Simulation summary

Q: What does HSE06 give for Br₆NaRb₂Ti (No. 12)?
A: The max. abs. magnetic moment per Ti atom (within atomic spheres) is 0.87 μ_B.

Task: estimate the HSE06 result for Co3Si2O5(OH)4 (P31m).
Answer: max. abs. magnetic moment per Co atom (within atomic spheres) 2.61 μ_B

Task: estimate the HSE06 result for C₄H₆CuN₈ (No. 14).
Answer: max. abs. magnetic moment per Cu atom (within atomic spheres) 0.73 μ_B

Task: estimate the HSE06 result for O₆Sc₂VZn (No. 1).
Answer: max. abs. magnetic moment per V atom (within atomic spheres) 0.75 μ_B

Q: What does HSE06 give for C₆H₁₃Cl₂Fe₂NO₁₁ (No. 9)?
A: The max. abs. magnetic moment per Fe atom (within atomic spheres) is 3.97 μ_B and the max. abs. magnetic moment per Cl atom (within atomic spheres) is 0.13 μ_B.

Task: estimate the HSE06 result for Li₂MnO₁₂P₄ (No. 62).
Answer: max. abs. magnetic moment per Mn atom (within atomic spheres) 4.23 μ_B

Task: estimate the HSE06 result for BaF₁₂K₂Zn₃ (No. 166).
Answer: max. abs. magnetic moment per Zn atom (within atomic spheres) 0.21 μ_B and max. abs. magnetic moment per F atom (within atomic spheres) 0.16 μ_B

Q: What does HSE06 give for Mg30ZnCoO32 (P4/mmm)?
A: The max. abs. magnetic moment per Co atom (within atomic spheres) is 2.62 μ_B.